Simulation summary

PBEsol on HSE06 geometries gives a rhenium substitutional on silicon (Re_Si) in β-silicon nitride (spin-1/2 center with charge 0, near-Cs symmetry) a combined contribution of all nitrogen atoms to the net spin magnetisation of 0.31 electrons, a combined contribution of all rhenium atoms to the net spin magnetisation of 0.64 electrons and a combined contribution of all silicon atoms to the net spin magnetisation of 0.06 electrons.